First-principles data

Crystal, Symmetry, System, Functional, Remark, Result
InAl5As3P3, P3m1, "-2.25% [11-20] uniaxial strain, lateral dimensions fixed", GFN1-xTB (tight binding), -, E_strain 3.522 meV per atom; uniaxial tensile stress (negative in compression) -2.221 GPa
In4GaSb2As3, Cm, -0.5% (100) biaxial strain, GAM, -, E_strain 0.489 meV per atom; mean in-plane stress (negative in compression) -0.419 GPa
silver dicyanamide (AgC2N3), Pnma, -1.2% (100) biaxial strain, GGA-PBEsol, -, E_strain 0.474 meV per atom; mean in-plane stress (negative in compression) -0.180 GPa
BaPd2S4, P2_1/m, "(001)-plane biaxial strain: +1.6%, cell clamped out of plane", PET-OMat-S (machine-learned potential), -, E_strain 4.205 meV per atom; mean in-plane stress (negative in compression) 1.744 GPa
lutetium sulfide (Lu2S3), R-3m, +2% (0001) biaxial strain, MACE-MPA-0+D3(BJ) (machine-learned potential), -, E_strain 6.538 meV per atom; mean in-plane stress (negative in compression) 2.090 GPa
MnFe2CoNi, Fmm2, uniaxially strained by -1% along [010], PET-OMat-S (machine-learned potential), -, E_strain 0.323 meV per atom; uniaxial tensile stress (negative in compression) -0.896 GPa
W2SO5, P4mm, +3.6% [001]/[110] shear strain, PET-OMat-S (machine-learned potential), -, E_strain 0.497 meV per atom; stress in shear 0.194 GPa
Al6BAs7, R3m, +0.75% (0001) biaxial strain, PET-OMat-S (machine-learned potential), -, E_strain 1.190 meV per atom; mean in-plane stress (negative in compression) 1.131 GPa
hexagonal strontium nickelate, -, +2.4% (11-20) biaxial strain, r²SCAN, -, E_strain 10.21 meV per atom; mean in-plane stress (negative in compression) 5.517 GPa
MnFe3Si4, R3, -0.8% (0001) biaxial strain, MACE-MPA-0 (machine-learned potential), -, E_strain 1.633 meV per atom; mean in-plane stress (negative in compression) -3.012 GPa
Sr2YBiO2Te3, Cm, "(001)-plane biaxial strain: +2.4%, cell clamped out of plane", r²SCAN, -, E_strain 7.420 meV per atom; mean in-plane stress (negative in compression) 1.730 GPa
Ti2InN, R3m, "(11-20)-plane biaxial strain: -4.5%, cell clamped out of plane", PET-OMAD-S (machine-learned potential), -, E_strain 66.94 meV per atom; mean in-plane stress (negative in compression) -19.18 GPa
Sc3As2Se, P-3m1, uniaxially strained by +1% along [11-20], PET-OMat-S (machine-learned potential), -, E_strain 0.695 meV per atom; uniaxial tensile stress (negative in compression) 1.094 GPa
rhombohedral LaAlO3, R-3c, +3.6% shear strain between [1-100] and [11-20], GGA-PBEsol, -, E_strain 4.345 meV per atom; stress in shear 4.073 GPa
magnesium aluminate spinel, -, -1.5% (110) biaxial strain, MACE-MPA-0 (machine-learned potential), -, E_strain 5.348 meV per atom; mean in-plane stress (negative in compression) -5.953 GPa
TaNbB3, Amm2, uniaxially strained by +1% along [010], MACE-MPA-0 (machine-learned potential), -, E_strain 0.977 meV per atom; uniaxial tensile stress (negative in compression) 3.064 GPa
zircon-type scandium vanadate, I4_1/amd, "-3.6% [001] uniaxial strain, lateral dimensions fixed", PET-MAD-S 1.6 (machine-learned potential), -, E_strain 16.63 meV per atom; uniaxial tensile stress (negative in compression) -13.19 GPa
CuZr, Cm, -3% uniaxial strain along [001], SevenNet-l3i5 (machine-learned potential), -, E_strain 2.005 meV per atom; uniaxial tensile stress (negative in compression) -1.194 GPa
AgCu8, P-31m, -0.5% uniaxial strain along [1-100], GGA-PBEsol, -, E_strain 0.224 meV per atom; uniaxial tensile stress (negative in compression) -0.929 GPa
CoNiSi2, Pmc21, -0.5% biaxial strain in the (001) plane, GFN1-xTB (tight binding), -, E_strain 0.294 meV per atom; mean in-plane stress (negative in compression) -0.782 GPa
In4N3P, Cm, +2.4% biaxial strain in the (001) plane, GGA-PBEsol, -, E_strain 9.945 meV per atom; mean in-plane stress (negative in compression) 3.958 GPa
Fe5Co2Ni, I4/mmm, "(001)-plane biaxial strain: +2%, cell clamped out of plane", EAM (force field), -, E_strain 10.08 meV per atom; mean in-plane stress (negative in compression) 6.803 GPa
Sr2Pd4As3Pb, P-4m2, -1.5% (110) biaxial strain, r²SCAN, doubtful, E_strain 3.289 meV per atom
Ta4Pt5Pd, P4/mmm, uniaxially strained by +4.5% along [100], PBEsol+SOC, doubtful, E_strain 25.81 meV per atom
LuHI2, P6_3/mmc, uniaxially strained by +0.8% along [11-20], PET-MAD-S 1.6+D3(BJ) (machine-learned potential), -, E_strain 0.504 meV per atom; uniaxial tensile stress (negative in compression) 0.756 GPa
Ca3Ga3Si2SbO14, P321, -1.5% (0001) biaxial strain, GGA-PBEsol, -, E_strain 3.540 meV per atom; mean in-plane stress (negative in compression) -2.869 GPa
Li2SnGeS4, Cm, -0.5% biaxial strain in the (100) plane, r²SCAN, -, E_strain 0.313 meV per atom; mean in-plane stress (negative in compression) -0.430 GPa
Mg3HgZnS5, R3m, "(11-20)-plane biaxial strain: +1.5%, cell clamped out of plane", r²SCAN, -, E_strain 4.325 meV per atom; mean in-plane stress (negative in compression) 2.046 GPa
La3TaS7, Cmcm, +1% (001) biaxial strain, PET-OMAD-S+D3(BJ) (machine-learned potential), -, E_strain 1.536 meV per atom; mean in-plane stress (negative in compression) 1.077 GPa
W3CrB4, Imm2, -0.75% uniaxial strain along [100], MACE-MPA-0 (machine-learned potential), -, E_strain 0.769 meV per atom; uniaxial tensile stress (negative in compression) -3.300 GPa
Lu3ScSb4, Pm-3m, "+3% [111] uniaxial strain, lateral dimensions fixed", rMS-RPBEl, doubtful, E_strain 7.527 meV per atom
HfFe6Ge6, P6/mmm, -0.8% (10-10) biaxial strain, GGA-PBEsol, doubtful, E_strain 1.983 meV per atom